Calculations on dehydroxylated pyrophyllite (Al2Si4O11) (P-1) (-1.5% uniaxial strain along [010]) with SevenNet-l3i5+D3(BJ) (machine-learned potential) yield a strain energy of 1.368 meV atom⁻¹ and a σ (uniaxial, tension positive) of -2.198 GPa.
With GGA-PBEsol, we obtain for Ga3AlAs2Sb2 (R3m) (-1% uniaxial strain along [1-100]) (remark: without LO-TO splitting) a maximum zone-center phonon frequency (no LO-TO splitting) of 356 cm^-1.
Calculations on VRu2Zn (P4/mmm, #123) with vdW-DF3-opt2 yield an enthalpy of formation of -0.2 eV/atom.
With r²SCAN, we obtain for Ti3Zn (I4/mmm, #139) an enthalpy of formation of -0.1 eV/atom.
With HSE, we obtain for Zr2Ti2CoIrSi4 (C222, #21) a V/N of 16 Å^3/atom.
With PBEsol+SOC, we obtain for Ti2MoVN4 (P3m1) a N(E) within ~0.2 eV of EF of 0.579 states/eV per atom, a largest local magnetic moment (spin contribution) of 0.416 Bohr magnetons and a maximum on-site orbital magnetic moment (absolute value) of 0.007 Bohr magnetons.
Calculations on V3Mo (P4/mmm, #123) with r²SCAN yield an in-plane ρλ product of 4.646 10⁻¹⁶ Ω m² and a ρλ along the c-axis of 4.077 10⁻¹⁶ Ω m².
With PBEsol+DMFT, we obtain for NbSnSSe3 (P3m1) a maximum long-time d-shell magnetic moment in the paramagnetic phase of 0.282 Bohr magnetons, a max. d-shell μ_inst of 1.710 Bohr magnetons and a m*/m_band of 1.160.
Calculations on MgMo2O4 (Fd-3m, #227) (at 3 GPa) with HSE yield a computed bandgap energy of 0.0 eV.
Calculations on In4Ga2P3As3 (P3m1, #156) (at 4 GPa) with r²SCAN yield a lattice parameter a of 4.066 angstrom, a lattice parameter c of 20.02 angstrom, a ρ of 5.307 g/cc and a mean nearest-neighbour distance of 2.446 angstrom.
Calculations on Mn2Fe3 (C2/m, #12) with MACE-MPA-0 (machine-learned potential) yield an enthalpy of formation of 0.1 eV/atom.
With r2SCAN+SOC, we obtain for SrAuPdSi2 (I-4m2, #119) a N(E) within ~0.2 eV of EF of 0.420 states/eV per atom.
With r2SCAN+rVV10, we obtain for PtNiCuAl3 (P3m1, #156) (+2.4% [1-100] uniaxial strain) (remark: doubtful) a strain energy of 2.635 meV atom⁻¹.
With AM05, we obtain for VCoGe (P63/mmc, #194) ((0001) biaxial strain, ε = -1.6%) a strain energy of 9.122 meV atom⁻¹ and an average in-plane stress (σxx + σyy)/2 (tensile > 0) of -7.445 GPa.
With LDA, we obtain for BiSeBr (bismuth selenide bromide) (P21/m, #11) (shear strain of +3.38% between the [010] and [100] directions) a strain energy of 0.786 meV atom⁻¹ and a shear stress component of 0.244 GPa.
Calculations on Si7C (Pmm2, #25) (-1.2% [010] uniaxial strain) with PET-MAD-S 1.6 (machine-learned potential) yield a strain energy of 1.579 meV atom⁻¹ and a σ (uniaxial, tension positive) of -2.338 GPa.
With HSE, we obtain for Pb3Sn2SeTe4 (R-3m, #166) ((11-20) biaxial strain, ε = +1.6%) a V/N of 33 Å^3/atom.
With HISS+SOC, we obtain for Ag4Zn2Al (I4/mmm) a computed bandgap energy of 0.0 eV.
Calculations on Pd9AlIn2 (Immm, #71) with PET-MAD-S 1.6 (machine-learned potential) yield an enthalpy of formation of -0.6 eV/atom.
With MACE-MPA-0 (machine-learned potential), we obtain for Cd2SiO4 (cadmium orthosilicate) (I-42d, #122) a V/N of 14 Å^3/atom.
With PET-OMat-S (machine-learned potential), we obtain for Cd2Pb2PSb3 (C2, #5) a bulk modulus of 35 GPa.
With GGA-PBEsol, we obtain for Ga4SnSb2Te (I-42m, #121) (remark: without LO-TO splitting) a maximum zone-center phonon frequency (no LO-TO splitting) of 232 cm^-1.
Calculations on Cd5Se4Te (I4/m) with r²SCAN yield a ρ of 6.949 g/cc, a mean nearest-neighbour distance of 2.792 angstrom, a lattice parameter a of 9.117 angstrom, a lattice parameter c of 5.782 angstrom and an average distance from Cd to its 6 nearest neighbors of 2.887 angstrom.
Calculations on ordered In0.25Al0.75Sb (Pmm2, #25) with GGA-PBEsol (remark: doubtful) yield an ε(0) of 15.
With HSE, we obtain for Sn2Ge3S2Te3 (Cm, #8) (+1% [100] uniaxial strain) a strain averaged over the two transverse directions of -0.172 %.
Calculations on K2HOCl (P21/m) (+2% uniaxial strain along [001]) with r²SCAN yield a distance from Cl to its farthest first-shell neighbor of 3.641 angstrom and a strain averaged over the two transverse directions of -0.513 %.
With HSE, we obtain for Mg2Ni3Si Laves phase (remark: without LO-TO splitting) a maximum zone-center phonon frequency (no LO-TO splitting) of 419 cm^-1.
Calculations on CsBaP (P4/nmm) with GGA-PBEsol yield a θD from the mean sound velocity of 134.6 K.
With v2-sregTM, we obtain for HfVI6 (P-31m, #162) (remark: not the ground state) a computed bandgap energy of 0.5 eV.
With SCAN+rVV10, we obtain for Ni5SiAs (P4/mmm, #123) a V/N of 11 Å^3/atom.
With GGA-PBEsol, we obtain for BaCa2Bi2 (P-3m1, #164) a direction-averaged hole mass mh (harmonic mean) of 0.316 m_0, an arithmetic mean of the Voigt and Reuss shear moduli of 16.03 GPa, a Young's modulus (Voigt–Reuss–Hill average) of 40.67 GPa, a C11 of 51.22 GPa, a C12 of 23.09 GPa and a C13 of 20.98 GPa.
With HSE, we obtain for Ni2Co3 (I4/mmm, #139) (remark: doubtful: it includes the strain energy of another functional's geometry) an enthalpy of formation of 0.0 eV/atom.